| compound | symmetry | system | method | vacuum work function [eV] | experiment |
|---|---|---|---|---|---|
| ZrRuAs | P-62m | (20-21) surface | r²SCAN | 4.0 | - |
| KNbSe₂(0001) surface | P6₃/mmc, #194 | - | r2SCAN+rVV10 | 2.1 | - |
| FeCoBe₂(100) surface | I4/mmm, #139 | - | r²SCAN | 4.5 | - |
| TiWBC(010) surface | Cmcm, #63 | - | r²SCAN | 4.3 | - |
| Ta₂MnCo₃(123̄2) surface | R3̄m, #166 | - | r²SCAN | 4.1 | - |
| full-Heusler HfMnRh₂(331) surface | - | - | r²SCAN | 4.1 | - |
| Hf₇N(101̄2) surface | P6₃/mmc, #194 | - | r²SCAN | 3.8 | - |
| Pd₄CuAg(011̄2) surface | P3̄m1, #164 | - | r²SCAN | 5.0 | - |
| Y₂Rh₂Si(111) surface | C2/c, #15 | - | r²SCAN | 2.9 | - |
| Pt₈Sn(21̄1̄2) surface | P3̄1m, #162 | - | r²SCAN | 5.3 | - |
| Ba4Ag3Si20 | P-43n | (110) surface | r²SCAN | 3.8 | - |
| HfZn₂Al(112) surface | P4/mmm, #123 | - | r²SCAN | 4.1 | - |
| SrZr2CN2 | P-3m1 | (01-14) surface | r²SCAN | 2.6 | - |
| W₉Au₆Si₁₆(001) surface | I4/mmm, #139 | alternative termination | r²SCAN | 4.9 | - |
| Ru2Nb3O10 | P42/mnm | (103) surface | r²SCAN | 5.3 | - |
| YB6 | Pm-3m | (211) surface | r²SCAN | 4.4 | YB6 (Pm-3m): work function 2.2 eV (apparent (Richardson) work function, thermionic emission) |